Simulation summary

Cd2SiGeO6 in R3 / PBE / density: 6.183 g/cm³ / mean distance to the nearest neighbour: 1.914 Å / lattice constant a: 5.072 Å / lattice constant c: 15.24 Å / mean distance from the Si site to its 6 nearest neighbours: 1.831 Å